compound	symmetry	case	theory	calculated band gap [eV]	measured
PrSCl	P4/nmm	-	M06-SX	1.9	-
LiLa2AuO2Te2	P-4m2	-	HSE06	2.1	-
PbZnSeTe	-	sheet, parallel bilayer, Se-on-Zn stacking	GLLB-SC	1.6	-
TaSeS	R3m	1 + 1 superlattice	SCAN+rVV10	0.0	TaSeS (1T, P-3m1): band gap = 0 eV (a metal, no gap)
La2Pd2Ag	Cmmm	-	PBEsol	0.0	-